At the DFT-r2SCAN level, hexagonal Y$_{2}$Ru$_{3}$Al in P6$_{3}$/mmc, #194 shows a ratio of absorption cross-section to particle volume for a small sphere suspended in water at wavelengths of 400 to 700 nm of 13 μm²/μm³ and a ratio of absorption cross-section to particle volume for a small sphere suspended in water at wavelengths of 700 to 1350 nm of 4.0 μm²/μm³.
According to DFT-r2SCAN, tetragonal Y$_{2}$CoGaC in P4/mmm, #123 has a ratio of absorption cross-section to particle volume for a small sphere suspended in water at wavelengths of 400 to 700 nm of 17 μm²/μm³ and a ratio of absorption cross-section to particle volume for a small sphere suspended in water at wavelengths of 700 to 1350 nm of 6.8 μm²/μm³.